[DFT-PBEsol] monoclinic Y2HfSiO7 (#8): ρ_calc = 5.201 g cm⁻³, average nearest-neighbor distance = 1.858 Å, cell parameter a = 6.785 Å, b-axis length = 9.179 Å, lattice parameter c = 5.183 Å, angle β between the conventional lattice vectors a and c = 100.9 °
[SevenNet-l3i5 (machine-learned potential)] Ti2NbN3 (Immm): Voigt–Reuss–Hill shear modulus = 120.4 GPa, Young's modulus (Voigt–Reuss–Hill average) = 319.0 GPa
[DFT (LDA)] α-Sn (Fd-3m): bulk elastic modulus = 46 GPa; vs measured: bulk modulus = 42.6 GPa (α (diamond cubic))
[DFT-PBE] tetragonal YScN2 (#123) (remark: doubtful: the gap is so narrow that the bands may be crossed or inverted): calculated smallest direct gap = 0.054 eV
[RPBE] monoclinic TaVO5 (#6) (remark: doubtful: it includes the strain energy of another functional's geometry): ΔE_f = -2.3 eV atom⁻¹
[DFT-r2SCAN] monoclinic Mn5Pt2Pd3 (#10) (remark: doubtful: it includes the strain energy of another functional's geometry): ΔE_f = -0.6 eV atom⁻¹
[DFT (LDA)] cubic Pb2SrIrO6 (#225), 12 GPa: average volume per atom = 13 Å3/atom
[LAK] hexagonal Co3NiCu3Zn (#187) (remark: doubtful: it includes the strain energy of another functional's geometry): ΔE_f = 0.1 eV atom⁻¹
[WC] AlGaN2 (R-3m): calculated E_g = 2.3 eV
[DFT-PBEsol] eta-Cu2In (#194): average volume per atom = 15 Å3/atom
[DFT-PBEsol] orthorhombic SbFeCTe (#31): average volume per atom = 19 Å3/atom
[PET-OMat-S+D3(BJ) (machine-learned potential)] monoclinic Sc6Se2Te7 (#12): minimum optical phonon frequency ω_min at the Γ point (imaginary modes negative) = 57.51 1/cm
[SCAN] bcc tungsten: near-Fermi-level density of states (DOS, window half-width ≈ 0.2 eV) = 0.408 states/eV per atom, average v_F = 9.035 10⁵ m/s, Voigt–Reuss–Hill shear modulus = 156.1 GPa, Young's modulus (Voigt–Reuss–Hill average) = 406.4 GPa, elastic stiffness coefficient c11 = 590.3 GPa, elastic stiffness coefficient c12 = 216.5 GPa; vs measured: shear modulus = 160.6 GPa (bcc), Young's modulus = 411 GPa (bcc), C11 = 501 GPa (cubic, single crystal, 293 K), C12 = 198 GPa (bcc)
[DFT-PBEsol] Tl2Ga2SeSTe2, atomically thin sheet (remark: doubtful): VBM depth below vacuum = 5.1 eV
[PET-OMAD-S (machine-learned potential)] Nb6WC2As5 (P3m1): bulk elastic modulus = 194 GPa
[PET-OMAD-S (machine-learned potential)] monoclinic NbSi3C2Ge2 (#8): minimum optical phonon frequency ω_min at the Γ point (imaginary modes negative) = 63.75 1/cm